First-principles data

GGA-PBEsol gives the ScPdP (10$\bar{1}$0) surface (space group No. 189) (film thickness 11.3 Å) a surface formation energy of 1.89 J/m2.
BEEF-vdW predicts that an Ag substitutional on Cu in Cu$_2$NiZnTe$_4$ (space group No. 121) (site fraction 1/8) (remark: doubtful: it includes the strain energy of another functional's geometry) has a ΔE$_{sub}$ of 0.19 eV.
r²SCAN gives the Y$_2$AuZn (110) surface (space group No. 225) (film thickness 7.5 Å) a work function Φ of 3.52 eV.
HSEsol gives Ba$_2$HfOS$_3$ (space group No. 71) a theoretical band-gap energy of 2.51 eV.
r2SCAN+rVV10 predicts that a Zn substitutional on Co (site 2 of 3) in La$_2$Co$_5$B$_4$ (space group No. 69) (site fraction 1/15) has a ΔE$_{sub}$ of 1.51 eV.
optB88-vdW predicts that TaPtSe2Te2 (space group P-3m1) has a density of electronic states g(E) within roughly 0.4 eV on either side of the Fermi level of 0.401 states/eV per atom.
MACE-MPA-0 (machine-learned potential) predicts that NaLi$_3$Ti$_4$Ir$_4$Sn$_4$ (space group No. 215) has a volume of 15.9 A^3/atom.
HSE06 predicts that Sc$_4$Mn$_4$Si$_3$Ge (space group No. 6) has a heat of formation of -0.62 eV per atom.
HSE06 gives the Ti$_3$Te$_4$ (110) surface (space group No. 12) (film thickness 10.7 Å) a work function Φ of 4.48 eV.
r²SCAN predicts that BaCaMgZn (space group No. 216) has a density of electronic states g(E) within roughly 0.4 eV on either side of the Fermi level of 0.819 states/eV per atom.
PET-OMAD-S (machine-learned potential) gives ordered Rb$_{0.5}$K$_{2.5}$As (space group No. 156) a bulk modulus of 13 GPa.
r²SCAN gives La$_2$Cu$_2$AlGa$_5$ (space group No. 38) an average bond length from Al to its 4 closest atoms of 2.603 Å.
BEEF-vdW gives Cu substituting for Ni in HfTiNi4 (space group F-43m) (1 in 16) a density of electronic states g(E) within roughly 0.4 eV on either side of the Fermi level of 1.179 states/eV per atom.
HSE03 predicts that Pd$_2$AuAg$_2$In$_2$ (space group No. 12) has a density of electronic states g(E) within roughly 0.2 eV on either side of the Fermi level of 0.270 states/eV per atom.
r2SCAN+rVV10 predicts that the Ta$_7$Mo (100) surface (space group No. 139) (film thickness 9.2 Å) has a surface formation energy of 2.90 J/m2.
GGA-PBEsol predicts that a Li substitutional on Cu in Cu2HgSnTe4 (space group I-42m) (25% Li doping) has a theoretical highest occupied to lowest unoccupied eigenvalue gap of 0.000 eV.